gaseous PtI⁻, singlet, anion of: platinum monoiodide
functional: ωB97X-D3(BJ)
Hirshfeld charge on the Pt atom: -0.51 e
Hirshfeld charge on the I atom: -0.49 e

gaseous PtCl, name: platinum monochloride
functional: ωB97X-D3(BJ)
Hirshfeld charge on the Pt atom: 0.28 e
Hirshfeld charge on the Cl atom: -0.28 e
Hirshfeld spin population on the Pt atom: 0.95
Hirshfeld spin population on the Cl atom: 0.05